With HSE06 ΔSCF on r2SCAN+rVV10 geometries, we obtain for an F atom (bonded to Al; one of 3 alike) of intact adsorbed AlF3 on hydroxylated α-Al2O3(0001) termination with 15.3 μ-OH/nm² (surface coverage 0.73 nm⁻²) (remark: its lab check passed, but had no case like this) a F 1s core-level binding energy (CLBE, from the surface's pre-adsorption vacuum level, aligned to one measured peak) of 689.91 eV.